Calculated properties

Calculations on H$_\text{i}$ in Sc$_2$Pt (No. 189) with r2SCAN yield a binding energy of one added H atom of 0.43 eV, a volume that one added H atom takes up of 1.3 Å³ and a change of the cell's net moment with one H atom added of 0.00 μB.